Computed values

Formula	Symmetry	Theory	Calculated band gap [eV]
monoclinic In₆Ga₂Se₅S₃	Pm	HSE06@PBE	1.24